Formula	Space group	System	Theory	Remark	Result
Mo2Ti2CN	Imm2, no. 44	-	SG4	-	energy of formation -0.66 eV per atom
cesium hexachloroniobate(V)	R-3, no. 148	-	r²SCAN	doubtful	mean electron mass 2.27 electron masses
chalcopyrite AlGaP2	-	(001) in-plane biaxial strain of -1.5%	MACE-MPA-0 (machine-learned potential)	-	volume 20.5 Å³ per atom
HfMoNi6	P-6m2	-	MS1	-	density of states within about 0.2 eV of the Fermi level 0.660 states/eV per atom